Fe on Si's site in diamond cubic Si (space group Fd-3m) (charge -1, spin 5/2, about Td symmetry, nucleus: Si with 4 Si at 2.35 to 2.36 Å, 7.7 Å from the atom with the most spin, mean of 12 alike) was studied in PBEsol on HSE06 geometries (remark: not a gapped ground state in this method; the isotropic part lacks core polarization), where its ²⁹Si a_iso equals -1.27 MHz and its axial spin-dipolar term b of the ²⁹Si A-tensor (A∥ = a_iso + 2b) equals -0.29 MHz.